Simulation summary

Calculations on Sr4GeSiB4O14 (P1) with r²SCAN yield a density of 4.16 g/cm³, an energy above competing phases of 15 meV/atom and a cohesive energy of 6.24 eV/atom.

With r2SCAN+rVV10, we obtain for In3MgLiP4 (I222) a density of 4.00 g/cm³, an energy above competing phases of 49 meV/atom and a cohesive energy of 3.32 eV/atom.

Calculations on Mo2NbHg2KTe3Se3 (Cm) with r2SCAN+rVV10 yield a density of 7.40 g/cm³ and a cohesive energy of 3.65 eV/atom.

With r²SCAN, we obtain for Sc3S4 (Pm-3m) a density of 3.18 g/cm³, an energy above competing phases of 115 meV/atom, a cohesive energy of 5.50 eV/atom and a states at Fermi level of 0.22 per eV per atom.

Calculations on Nb5Sc4C4N5 (P-3m1) with r²SCAN yield a density of 6.27 g/cm³, a cohesive energy of 7.11 eV/atom and a states at Fermi level of 0.246 per eV per atom.

With r²SCAN, we obtain for ZnGa3Al2As6 (P31m) a density of 4.74 g/cm³, an energy above competing phases of 51 meV/atom, a cohesive energy of 3.29 eV/atom and a states at Fermi level of 0.25 per eV per atom.

Calculations on Ir2PtLaO6 (Cmmm) with r²SCAN yield a density of 10.86 g/cm³, a cohesive energy of 5.55 eV/atom and a states at Fermi level of 0.313 per eV per atom.

Calculations on SrLiO (P4/nmm) with r²SCAN yield a density of 3.35 g/cm³, an energy above competing phases of 21 meV/atom, a cohesive energy of 4.04 eV/atom and a states at Fermi level of 0.20 per eV per atom.

With r2SCAN+rVV10, we obtain for SnSrN2 (R-3m) a density of 6.78 g/cm³ and a cohesive energy of 4.24 eV/atom.

Calculations on Bi28Be12Ta5 (P3m1) with r²SCAN yield a density of 9.50 g/cm³, an energy above competing phases of 109 meV/atom, a cohesive energy of 3.30 eV/atom and a states at Fermi level of 0.33 per eV per atom.

With r²SCAN, we obtain for SnGa2BeAs4 (I-4) a density of 5.21 g/cm³, an energy above competing phases of 3 meV/atom and a cohesive energy of 3.36 eV/atom.

With r²SCAN, we obtain for karrooite (magnesium dititanate) (Cmcm) a density of 3.66 g/cm³, an energy above competing phases of -2 meV/atom and a cohesive energy of 6.44 eV/atom. In experiments on it, the density is 3.66 g/cm³.